DFT results

1. La₂Hf₂O₇ (lanthanum hafnium oxide) (space group C2/m, no. 12): HSE06 computed electronic band gap 5.7 eV [experiment: La2Hf2O7 (pyrochlore, Fd-3m): optical gap = 5.55 eV (film, indirect, annealed at 950 C, transmittance Tauc plot)]